Computed values

- Bi2SeTe2, freestanding sheet: r²SCAN ionization potential (IP) 5.58 eV
- ordered GaTe0.5Se0.5, freestanding sheet, bilayer, parallel stacking, Se over Te: PBE+D3(BJ) (remark: doubtful) ionization potential (IP) 4.74 eV
- WS2, sheet, two layers, turned 180°, S over W: LDA ionization potential (IP) 5.19 eV
- tin disulfide, freestanding sheet: r²SCAN+D3(BJ) ionization potential (IP) 7.09 eV
- ordered GaSe0.5S0.5, freestanding sheet, bilayer, parallel stacking, S over Se: LDA (remark: doubtful) ionization potential (IP) 5.65 eV
- GaInSSe, freestanding sheet, bilayer, parallel stacking, S over Se: PBE+D3(BJ) (remark: doubtful) ionization potential (IP) 5.33 eV
- antimony selenide, freestanding sheet: revPBE+D3(BJ) ionization potential (IP) 5.30 eV
- indium monotelluride, freestanding sheet, 180°-twisted bilayer, Te-on-Te stacking: HSE ionization potential (IP) 5.57 eV
- WSSe, sheet, two layers, turned 180°, S over Se: PBE+D3(BJ) (remark: doubtful) ionization potential (IP) 4.35 eV
- In2SeS, sheet, two layers, turned 180°, Se over S: HSE (remark: doubtful) ionization potential (IP) 6.65 eV
- WSTe, freestanding sheet, bilayer, parallel stacking, S over Te: GGA-PBE (remark: doubtful) ionization potential (IP) 3.06 eV
- BiSbTe3, freestanding sheet: r²SCAN+D3(BJ) (remark: doubtful) ionization potential (IP) 5.23 eV
- tin diselenide, freestanding sheet, parallel bilayer, Se-on-Se stacking: r²SCAN+D3(BJ) ionization potential (IP) 6.31 eV
- molybdenum disulfide, freestanding sheet, bilayer, 180° twist, S on top of Mo: PBE+D3(BJ) ionization potential (IP) 5.44 eV
- boron nitride, freestanding sheet, bilayer, parallel stacking, N over B: HSE (remark: doubtful: the step to a band edge, which was taken from another method's bands, may not hold here) ionization potential (IP) 6.50 eV
- ordered In0.5Ga0.5Se, freestanding sheet: HSEsol (remark: doubtful) ionization potential (IP) 6.63 eV